First-principles data

formula & symmetry & system & theory & remark & ΔE$_{f}$ [eV] \\
\hline
Sr$_{4}$PtPd$_{5}$P$_{6}$ & Immm & neutral Sr self-interstitial, 32-atom cell, from the pure elements & TM & doubtful: it includes the strain energy of another functional's geometry & 3.30 \\
SnGe$_{6}$S$_{3}$Te$_{4}$ & Cm & neutral S vacancy (next to 3 Ge), 28-atom cell, from the pure elements & PET-OMAD-S (machine-learned potential) & - & 1.76 \\